* AuI₂Tl (C2/m), uniaxially strained by -0.5% along [001]: HSE06 calculated energy band gap 2.3 eV
* AlAuCuZr (F4̄3m): HSE06 calculated energy band gap 0.0 eV